Computed values

At the rVV10 level, a 2D sheet of At3 Sb1 (space group #148) (layer count 1) shows a hole mass (harmonic mean over directions) of 1.119 m_e.
According to DFT (r2SCAN), Al2 Ga4 P1 Sb5 (space group #146) has a hole mass (harmonic mean over directions) of 0.135 m_e.
At the hybrid DFT (HSE06) level, K2Cu2SiC3 (space group I4mm) shows a hole mass (harmonic mean over directions) of 1.056 m_e and an energy of mixing from KCuC2 and KCuSi2 in the P4/mmm structure of 163.7 meV/atom.
According to HSE12+SOC, Mg1 O4 Os1 (space group #65) (remark: doubtful) has a hole mass (harmonic mean over directions) of 1.448 m_e.